DFT results

1. AlIn3N4 [P-43m]: DFT-HSE06 (remark: doubtful: it includes the strain energy of another functional's geometry) mixing enthalpy with respect to F-43m AlN and F-43m InN 39.65 meV per atom
2. AlInN2 [P-4m2]: RPA@r2SCAN mixing enthalpy with respect to F-43m AlN and F-43m InN 59.71 meV per atom